Calculated properties

Si(001)-(2×1):H with non-rebonded SB steps, reaction Si2H6(g) + H* → Si2H5* + H2(g) (exchange with a surface group; the molecule's Si atom gives one of its own H atoms to the leaving group, and takes the surface's) at a surface Si atom at a step's edge, A = 4.73 nm² per surface cell by transition-state theory on RPBE//r²SCAN+rVV10 (remark: not checked against measurements) -> log10 of the rate in s⁻¹ per unoccupied site for gas-phase reactant at 1 Torr crossing the barrier at 400 °C -13.3, log10 of the rate in s⁻¹ per unoccupied site for gas-phase reactant at 1 Torr crossing the barrier at 600 °C -9.3, log10 of the rate in s⁻¹ per unoccupied site for gas-phase reactant at 1 Torr crossing the barrier at 800 °C -6.7, log10 of the rate in s⁻¹ per unoccupied site for gas-phase reactant at 1 Torr crossing the barrier at 1000 °C -4.9